{"formula": "SrPdRhGe₂", "sg": "I-4m2", "case": "on the lattice of CaPdRhGe2", "xc": "DFT-HSE06", "calculated band gap [eV]": 0.00}
{"formula": "Zn6S2TeSe3", "sg": "P1", "xc": "mBEEF", "calculated band gap [eV]": 2.08}
{"formula": "CuAl₃Sb₂Te₂", "sg": "P-4m2", "xc": "DFT-r2SCAN", "density [g/cm³]": 4.694, "mean distance to the nearest neighbour [Å]": 2.630, "lattice constant a [Å]": 4.318, "lattice constant c [Å]": 12.20, "mean distance from the Al site to its 4 nearest neighbours [Å]": 2.664}
{"formula": "ZrTi₃S₈", "sg": "R-3m", "case": "at 3 GPa", "xc": "PBEsol+DMFT", "largest lasting moment of a d shell in the paramagnet [μB]": 0.000, "largest instantaneous moment of a d shell [μB]": 1.442}
{"formula": "LaPtGe₃", "sg": "I4mm", "xc": "DFT-PBEsol", "bulk modulus [GPa]": 107}
{"formula": "half-Heusler MgPtSb", "xc": "DFT-PBEsol", "volume [Å³ per atom]": 20.6}
{"formula": "In₂Ga₃Sb₂As₃", "sg": "Imm2", "xc": "MACE-MPA-0 (machine-learned potential)", "remark": "without LO-TO splitting", "top optical phonon [cm⁻¹]": 223}
{"formula": "InGaAl₂N₄", "sg": "R-3m", "xc": "DFT (LDA)", "calculated band gap [eV]": 1.94}